Calculated properties

tellurium(II) bromide (No. 1), scheme: MBD, parts: chains / HSE06+TS / HSE06+TS chain binding energy: 111 meV/Å